Calculations on Se2MoO9 (Cmmm, #65) (external pressure of 9 GPa) with r²SCAN yield a density of states within about 0.4 eV of the Fermi energy of 0.116 states/eV per atom.
Calculations on TaSiC2 (P3m1, #156) with optB86b-vdW (remark: doubtful: it includes the strain energy of another functional's geometry) yield a formation enthalpy of 0.35 eV/atom.